Calculated properties

formula, space group, system, method, remark, result
ZrO2 on Al2O3 (both amorphous), -, O atom (bonded to 3 Zr at 2.04 to 2.22 Å; 0.7 Å into the amorphous ZrO2 from the interface) in a stack, HSE06, one small model of the interface, IAO atomic charge of oxygen in the electronic ground state -0.76 e
H at an interstitial site in amorphous In-Zn oxide (In:Zn = 1:5 at. ratio), -, independent structural model 5 with 150 atoms, r²SCAN, a learned potential made the glass; not checked against measurements; the RPA puts such levels lower in energy, depth of the (+1/-1) level below the conduction band edge with each charge state at its most stable site and only the hydride counted at -1 -1.08 eV
4H-SiC, -, "magnesium atom occupying a silicon lattice site paired with an interstitial hydrogen atom, 4H polytype, charge 0, spin 1/2, on the quasi-cubic site of Si, about C1 symmetry, nucleus: C with 3 Si at 1.82 to 1.84 Å and 1 Mg at 2.06 Å, 3.5 Å from the atom with the most spin", HSE06, -, smallest-magnitude principal value of the ¹³C hyperfine tensor -0.73 MHz; ¹³C hyperfine tensor eigenvalue with the second-largest absolute value -0.80 MHz; A(¹³C) principal value (largest in magnitude) 36.3 MHz; core-polarization contribution to the ¹³C isotropic hyperfine coupling constant -14.1 MHz
indium-doped wurtzite AlN (8.33% of cation sites), -, "film orientation (0001), -3% biaxial strain, Al44In4N48 simulation cell, one quasi-random structure", LDA, not checked against measurements, static relative permittivity εr normal to c at constant strain 7.97; static k value along c at fixed strain 9.29
bare Mo(110), -, "reaction Mo(MeCp)(CO)2(NO) → O* + C8H7MoNO2* (Mo(MeCp)(CO)2(NO) = dicarbonyl(methylcyclopentadienyl)(nitrosyl)molybdenum) at a full inhibitor layer of bis(dimethylamino)dimethylsilane (bound by SiMe2(NMe2)2 → SiC6H17N2* + ½ H2; 2.0 per nm²), less one molecule per cell,, 1.54 nm² cell, gas at 10 Pa", transition-state theory on optB88-vdW//r2SCAN+rVV10, "not checked against measurements; from a constrained structure, not a true saddle; with estimated vibrations", common logarithm of the rate coefficient for the reverse process (per second) at 250 °C -12.9; log10 of the reactive sticking probability at 250 °C 0.0
a free-standing (011) film of 8 cation layers cut from polar orthorhombic (Pca21) ZrO2, -, "polar axis c, with 1 HCl taken up on each face per 38 Å² cell", r2SCAN+rVV10, not checked against measurements; includes the effect of the field from its faces' net charge; it may have no barrier to the lower form; only metastable, "half the slab's total excess 2D stress along the 5.27 Å lattice vector (tensile positive) -0.92 N/m; surface excess stress per side of the slab, at right angles to the 5.27 Å cell axis (negative if compressive) 0.28 N/m; absolute off-diagonal in-plane component of the excess stress tensor per face, with one axis along the 5.27 Å cell edge 0.08 N/m"
oxygen vacancy (V_O) in amorphous indium gallium zinc oxide with In:Ga:Zn = 1:1:4, -, independent structural model 6 with 156 atoms, HSE06 (relaxed in HSE06), a learned potential made the glass; not checked against measurements; corrected for the glass's own relaxation, "long-range migration barrier from the lowest-energy site, charge state +2 1.77 eV"
ZnInGaO4, R3m, "H on O's site, ordered model, (1 Ga + 3 Zn)-coordinated O site, charge +1, no free-carrier scattering, 1e20 defects/cm³", r2SCAN + T-matrix and Boltzmann transport, "this method missed its lab check on dopants that give free carriers; the real, disordered material conducts heat much less well", "avg. phonon-defect scattering rate (ΔM only, f = 0.5 THz) 0.00026 ns⁻¹; avg. phonon-defect scattering rate (ΔM only, f = 1 THz) 0.0041 ns⁻¹; avg. phonon-defect scattering rate (ΔM only, f = 1.5 THz) 0.020 ns⁻¹; avg. phonon-defect scattering rate (ΔM only, f = 2 THz) 0.066 ns⁻¹; avg. phonon-defect scattering rate (ΔM only, f = 3 THz) 0.47 ns⁻¹; avg. phonon-defect scattering rate (ΔM only, f = 4 THz) 0.92 ns⁻¹"
Al substituting for Sc at the asymmetric 35.4° grain boundary (1 -4 1)/(-11 -4 5) (Σ27) in L12 Al3Sc, -, "lowest arrangement found, 1.88 antisite atoms per nm²", LAK + Landauer transport, the same calculation in r2SCAN missed its lab check on pure metals' clean boundaries; includes any change in the boundary's own structure, segregation-induced change in GB specific resistance -0.064 fΩ m²
gaseous HfCl2(OH)⁻, -, "singlet, anion of: dichloro(hydroxo)hafnium", ωB97X-D3(BJ), -, zero-point energy 0.364 eV; minimum harmonic frequency ω_min 57 cm^-1; highest ν_harm 3762 cm^-1
amorphous Ga-Zn oxide (Ga:Zn = 5:1), -, "O atom (neighbours Ga at 1.86 Å (which has 4 O), Ga at 1.87 Å (4 O), Zn at 1.97 Å (4 O); 2.23 Å from the defect) at an O vacancy (charge +2; the missing O was bonded to 2 Ga and 1 Zn; nearest metals Ga at 2.0 Å, Zn at 2.4 Å, Ga at 2.9 Å, Ga at 3.0 Å and Ga at 3.1 Å)", LAK ΔSCF on r2SCAN geometries, "not checked against measurements; a learned potential made the glass; includes a lasting rearrangement of the glass; without the cell's charged background, about 0.2 eV higher per unit of positive charge", "EB(O 1s) − ⟨EB(O 1s, defect-free film)⟩ 0.51 eV"
Fe2P-type Pt2Ge, -, relaxed using the r2SCAN functional, r2SCAN with spin–orbit coupling + Boltzmann transport with a constant relaxation time, the same calculation in r2SCAN missed its lab check on Hall coefficients for a constant mean free path; the mean Hall coefficient's sign depends on the scattering that is assumed, "295 K ordinary Hall coeff. (low field, B along a, − for electrons, + for holes) 3.02 ×10⁻¹⁰ m³/C; initial slope dρ_H/dB of the ordinary Hall resistivity at 295 K for B ∥ c (negative if electron-like) -9.08 ×10⁻¹⁰ m³/C; low-field ordinary Hall constant at 295 K, averaged over field directions (positive if hole-like) -1.02 ×10⁻¹⁰ m³/C"
gas-phase dissociative electron attachment e⁻ + MoO2Cl(NMe2) → MoO2Cl⁻ + NMe2, -, -, PBE0-D3(BJ)//ωB97X-D3(BJ), not checked against measurements; a ground state's spin is unsure, thermochemical threshold Eth(0 K) 1.13 eV
gamma-InSe, "R3m, No. 160", interstitial molybdenum atom, r2SCAN+rVV10 with HSE06 band edges, a lower state may be missing; such peaks were too low in GaN, emission peak energy for radiative hole capture in charge state +1 0.56 eV
amorphous In-Zn oxide (In:Zn = 1:2), -, "Zn atom (neighbours O at 1.92, 1.93 and 1.98 Å; nearest metal Zn at 2.72 Å; 2.02 Å from the defect) at an O vacancy (charge +1; the missing O was bonded to 4 Zn; nearest metals Zn at 1.9 Å, Zn at 1.9 Å, Zn at 2.0 Å, Zn at 2.4 Å and Zn at 3.4 Å)", r²SCAN, not checked against measurements; a learned potential made the glass; it may ionize in a larger cell; the isotropic part lacks core polarization; this form is never the stable one in HSE06, isotropic ⁶⁷Zn hyperfine coupling constant 121 MHz; principal ⁶⁷Zn hyperfine coupling constant of smallest magnitude 113 MHz; intermediate-magnitude principal value of the ⁶⁷Zn hyperfine tensor 116 MHz; ⁶⁷Zn hyperfine coupling Azz (largest-magnitude principal value) 133 MHz
single gas-phase pair of neutral Cr and Tl atoms, -, "pair potential normalized to the Coulomb repulsion of the bare nuclei, lowest electronic state obtained", scalar-relativistic r2SCAN, "not checked against measurements; lacks spin-orbit coupling, which matters here", screening function at r = 1 Å 0.00648; screening function at r = 1.1 Å 0.00473; screening function at r = 1.2 Å 0.00349; screening function at r = 1.3 Å 0.00253; screening function at r = 1.4 Å 0.00184; screening function at r = 1.5 Å 0.00132
unsupported (112) thin film of I41/amd anatase TiO2 with a thickness of 6 metal-atom layers, -, H2O coverage of 2 per 29 Å² on each side, HSE06 on r2SCAN+rVV10 geometries, the same calculation in r2SCAN+rVV10 missed its lab check, "surface energy σ (mean of both faces, relative to the crystal and free H2O at 0 K) -0.21 J/m^2; average adsorption energy E_ads per H2O molecule, referenced to the clean slab (negative if favourable) -0.985 eV"
KRh2P2, "I4/mmm, No. 139", relaxed using the r2SCAN functional, r2SCAN with spin–orbit coupling + Boltzmann transport with a constant mean free path, not checked against measurements, "transverse orbital magnetoresistance ratio averaged over three axes for field times mean free path of 100 T nm 0.66 %; transverse orbital magnetoresistance ratio averaged over three axes for field times mean free path of 1000 T nm 28 %; longitudinal orbital MR ratio [ρ(B) − ρ(0)]/ρ(0) at Bℓ = 100 T nm, three-axis mean 0.29 %; longitudinal orbital MR ratio [ρ(B) − ρ(0)]/ρ(0) at Bℓ = 1000 T nm, three-axis mean 14 %"
single Cl-for-Ni substitution 4.2 Å under the mixed Al–Ni termination of NiAl(110), -, -, rev-vdW-DF2, this method missed its lab check on pure metals, "E_sub (Cl from HCl(g) − ½ H2(g), Ni to FM bulk Ni) 3.99 eV"
"Si(100)-(2×1), with one F on each dimer atom", -, "etch step F2(g) → F (on a further Si and a further Si) + F (on the site's own Si), with the surface's Si-Si parted (the first reaction of F2 near the Si-Si back bond of (*Si)2SiF2; once the site has reacted with 1 F2), 1.18 nm² cell", r2SCAN+rVV10, this method missed its lab check on barriers; another bond may react more easily; the saddle may be that of another motion, energy barrier from the adsorbed state 0.04 eV; ΔETS (relative to the separated reactants) -0.14 eV; reverse reaction barrier 5.89 eV; overall barrier (largest rise from any state to a later one) 0.04 eV
"AlN in the flat-layer P6_3/mmc-type hexagonal structure (planarity imposed), with Zn on 4.17% and Zr on 4.17% of cation sites", -, "unstressed, disorder represented by a single Al44Zn2Zr2N48 quasirandom cell", r²SCAN, not checked against measurements, energy relative to the wurtzite-type (B4) structure 214.9 meV per formula unit
MgF2, "P4_2/mnm, No. 136", "mode I cleavage on (001), rutile form, two Mg–F-terminated surfaces, layer spacing at the cut 1.52 Å before cleavage", r²SCAN, -, decohesion stress at 1.05 Å opening without atomic relaxation 14.8 GPa; decohesion stress at 1.4 Å opening without atomic relaxation 9.91 GPa; decohesion stress at 1.9 Å opening without atomic relaxation 5.40 GPa; decohesion stress at 2.6 Å opening without atomic relaxation 1.96 GPa; decohesion stress at 3.6 Å opening without atomic relaxation 0.46 GPa
wurtzite Al0.67Sc0.33N(0001) film sandwiched between two Al(111) electrodes under short-circuit boundary conditions, -, "8 cation planes thick, ordered alloy with zigzag chains of the rarer cation, fcc Al strained to fit the film, abrupt single-domain model, with 1 N added for each outermost cation at its top interface, polarized toward the top interface, at the interface that the polarization points away from", r2SCAN+rVV10, not checked against measurements; an electrode reconstructed, areal density of contacts between nitrogen in the film and aluminum in the electrode 10.9 per nm²; closest N(film)···Al(electrode) contact 1.93 Å; average length of interfacial contacts between N atoms of the film and Al atoms of the electrode 1.96 Å; areal density of contacts between scandium in the film and aluminum in the electrode 14.5 per nm²; closest Sc(film)···Al(electrode) contact 2.94 Å; average length of interfacial contacts between Sc atoms of the film and Al atoms of the electrode 3.23 Å
amorphous In-Ga-Zn oxide (In:Ga:Zn = 3:1:2), -, "O atom (bonded to 1 In, 1 Ga and 1 Zn; 2.91 Å from the defect) at an O vacancy holding one H (charge +1; as H on metal; the missing O was bonded to 3 In and 1 Zn; nearest metals Zn at 2.0 Å, In at 2.2 Å, In at 2.5 Å, In at 2.5 Å and In at 3.6 Å)", LAK on r2SCAN geometries, such values missed their lab check; a learned potential made the glass, ¹⁷O C_Q -3.14 MHz